CoCuTe4 (P21/c), +3% biaxial strain in the (001) plane, other dimensions held | PBEsol | mean distance to the nearest neighbour: 2.591 Å | shortest distance from Cu to its first shell of neighbours: 2.654 Å | longest distance from Cu to its first shell of neighbours: 2.875 Å
indium monoselenide (Pnnm), on the lattice of InS | PBEsol | mean distance to the nearest neighbour: 2.591 Å | mean distance from the Se site to its 3 nearest neighbours: 2.654 Å
Ti₂WHfO₈ (P4̄m2), +3% biaxial strain in the (110) plane, other dimensions held | PBE | mean distance to the nearest neighbour: 2.004 Å | shortest distance from Hf to its first shell of neighbours: 2.066 Å | longest distance from Hf to its first shell of neighbours: 2.152 Å
ordered ZnS₀.₅Se₀.₂₅Te₀.₂₅ (Pmm2), -3% biaxial strain in the (010) plane, other dimensions held | PBEsol | mean distance to the nearest neighbour: 2.352 Å | shortest distance from Se to its first shell of neighbours: 2.388 Å | longest distance from Se to its first shell of neighbours: 2.400 Å
stannite-type GaZn₂CuS₄, +1.5% uniaxial strain along [001], other dimensions held | PBEsol | mean distance to the nearest neighbour: 2.301 Å | shortest distance from Ga to its first shell of neighbours: 2.300 Å | longest distance from Ga to its first shell of neighbours: 2.300 Å
ordered Mg₀.₅Cd₀.₅Te (R3m), on the lattice of MgZnTe2 | PBEsol | mean distance to the nearest neighbour: 2.701 Å | mean distance from the Cd site to its 4 nearest neighbours: 2.727 Å
GaInAlN₃ (I4mm), on the lattice of ScInGaN3 | PBE | mean distance to the nearest neighbour: 2.064 Å | mean distance from the Al site to its 6 nearest neighbours: 2.206 Å
TaV3O8 (Cmmm), +1.6% biaxial strain in the (100) plane, other dimensions held | PBEsol | mean distance to the nearest neighbour: 1.952 Å | shortest distance from Ta to its first shell of neighbours: 2.001 Å | longest distance from Ta to its first shell of neighbours: 2.005 Å
InTaPCl, free-standing 2D crystal, -1.5% biaxial strain in its plane | PBE | mean distance to the nearest neighbour: 2.528 Å | height between the outermost atoms: 5.966 Å | shortest distance from P to its first shell of neighbours: 2.454 Å | longest distance from P to its first shell of neighbours: 2.637 Å
Mo₅WN₆ (C2/m), +4.5% shear strain between [100] and [010] | PBE | mean distance to the nearest neighbour: 2.139 Å | shortest distance from W to its first shell of neighbours: 2.132 Å | longest distance from W to its first shell of neighbours: 2.211 Å
AgW₂ (Fmmm), +1.5% uniaxial strain along [100], other dimensions held | PBE | mean distance to the nearest neighbour: 2.736 Å | shortest distance from W to its first shell of neighbours: 2.733 Å | longest distance from W to its first shell of neighbours: 3.280 Å
tetragonal Ruddlesden-Popper Sr3Hf2O7 (I4/mmm), +2.4% uniaxial strain along [110], other dimensions held | PBE | mean distance to the nearest neighbour: 2.211 Å | shortest distance from Hf to its first shell of neighbours: 2.072 Å | longest distance from Hf to its first shell of neighbours: 2.094 Å
AlY₃O₆ (R3), on the lattice of In3AlO6 | PBE | mean distance to the nearest neighbour: 1.993 Å | mean distance from the Y site to its 6 nearest neighbours: 2.252 Å
SnCdO₂ (P4mm), on the lattice of CaSnO2 | rev-vdW-DF2 | mean distance to the nearest neighbour: 2.224 Å | mean distance from the Cd site to its 4 nearest neighbours: 2.234 Å
ReMoS₄, free-standing 2D crystal, +0.8% biaxial strain in its plane | PBE | mean distance to the nearest neighbour: 2.396 Å | height between the outermost atoms: 3.229 Å | shortest distance from Mo to its first shell of neighbours: 2.407 Å | longest distance from Mo to its first shell of neighbours: 2.470 Å
Mn₂AsCl (P4mm), +1.5% shear strain between [110] and [001] | rev-vdW-DF2 | mean distance to the nearest neighbour: 2.425 Å | shortest distance from As to its first shell of neighbours: 2.452 Å | longest distance from As to its first shell of neighbours: 2.455 Å